DFT results

Q: What does DFT (r2SCAN) give for an In atom (bonded to 5 O; 3.80 Å from the defect) at an O vacancy holding two H (charge +2; as one H on metal and a hydroxyl; the missing O was bonded to 1 In, 1 Ga and 1 Zn; nearest metals Ga at 1.8 Å, In at 2.4 Å, Zn at 2.5 Å, Zn at 3.0 Å and Ga at 3.6 Å) in amorphous InGaZnO4 (remark: such values missed their lab check, which had only other elements; a learned potential made the glass)?
A: The ¹¹⁵In nuclear quadrupole coupling constant (C_Q) is 170 MHz and the quadrupolar asymmetry parameter η_Q is 0.71.